First-principles data

r2SCAN run on MnAu4 [C2/m] (remark: not the ground state) finished: density of states within about 0.4 eV of the Fermi level = 0.319 states/eV per atom, highest zone-centre vibration of the computed cell = 163.0 cm⁻¹, largest spin moment on one atom = 4.403 μB; vs expt.: MnAu4 (I4/m): ordered moment 4.15 μB (for Mn)
r2SCAN run on zinc-blende MgSe [F-43m] finished: density = 3.275 g/cm³, mean distance to the nearest neighbour = 2.572 Å, lattice constant a = 5.939 Å, mean distance from Mg to its 4 nearest neighbours = 2.572 Å; vs expt.: MgSe (phase not stated): density 4.268 g/cm³
r2SCAN run on Pt4SeS3 [I-42m] (remark: doubtful) finished: hole mass (harmonic mean over directions) = 0.487 m_e
r2SCAN run on Al3Ni5 [Cmmm], +1% (100) biaxial strain finished: density of states within about 0.2 eV of the Fermi level = 0.496 states/eV per atom, energy relative to the unstrained cell = 1.478 meV/atom, mean in-plane stress, positive in tension = 1.622 GPa